First-principles data

alpha-Al2O3 (space group R-3c), C on Al's site next to F on O's site, charge +3, spin 1/2, about C1 symmetry, nucleus: O with 3 Al at 1.88 to 2.00 Å, with the most spin by r²SCAN on HSE06 geometries -> ¹⁷O CQ -10.1 MHz, spin density integrated over the atom's Voronoi cell 0.668 electrons
monoclinic HfO2 (space group P21/c, monoclinic), sulfur–sulfur complex (SO–SO), charge +1, spin 1/2, on the O site with 3 Hf at a mean 2.08 Å and the O site with 3 Hf at a mean 2.08 Å, about C1 symmetry, nucleus: O with 4 Hf at 2.17 to 2.24 Å, 2.78 Å from the atom with the most spin by DD-PBE0 on HSE06 geometries (remark: this charge is never the stable one; the sign means little, as η is near 1) -> ¹⁷O CQ -0.77 MHz
HfZrO4 (space group Pc), S on O's site, polar orthorhombic phase, Hf and Zr in alternate (001) planes, charge +1, spin 1/2, on the O site with 2 Hf and 1 Zr at a mean 2.11 Å, about C1 symmetry, nucleus: O with 2 Hf at 2.07 to 2.20 Å and 1 Zr at 2.17 Å, 2.6 Å from the atom with the most spin by PBEsol on HSE06 geometries (remark: this charge is never the stable one; the sign means little, as η is near 1) -> ¹⁷O CQ -1.05 MHz
baddeleyite (ZrO2), zirconium-site rhodium (RhZr), charge +1, spin 1, about C1 symmetry, nucleus: O with 1 Rh at 1.82 Å and 2 Zr at 2.37 to 2.43 Å, 1.82 Å from the atom with the most spin by r²SCAN on HSE06 geometries -> ¹⁷O CQ 2.77 MHz, spin density integrated over the atom's Voronoi cell 0.490 electrons